DFT results

[PBEsol] Y6GaAs2 (space group P-62m), (10-10) surface, 13.6 Å film: WF = 2.96 eV
[r2SCAN] CdCoOS, slab model of the (100) surface, about 11 Å thick (on the ordered crystal's own axes), with Zn for the outermost Cd (remark: doubtful: the cells may differ in a second way, such as a distortion that only some of them made, so their differences needn't come from the stated change): WF = 5.24 eV
[PBEsol] tetragonal Ca3Ag2Zn (space group P4/mmm, tetragonal), (101) facet, 3.4 Å film: WF = 3.04 eV
[r2SCAN] orthorhombic Mg2Ir2Al (space group Immm, orthorhombic), (010) facet, 5.6 Å film: WF = 3.85 eV
[PBEsol] FeCoPdNi (space group P4mm), (110) surface, 7.2 Å film: WF = 4.78 eV
[HSE06] tetragonal Ti2Nb3N5 (space group I4/mmm, tetragonal), (110) facet, 6.5 Å film: WF = 2.63 eV
[r2SCAN] cubic TaSi (space group P2_13, cubic), (001) facet, 10.0 Å film: WF = 4.07 eV
[r²SCAN+SOC] tetragonal ThRh2B2C (space group I4/mmm, tetragonal), (100) facet, 3.8 Å film: WF = 4.15 eV